Calculated properties

hexagonal Fe3GaTe2 (P63/mmc), compare: mixture by LDA against the same mixture relaxed again → LDA energy relative to the mixture of competing phases -1 meV atom⁻¹
CuNbSe2 (Pnnm), compare: mixture by LDA against the same mixture relaxed again → LDA energy relative to the mixture of competing phases 38 meV atom⁻¹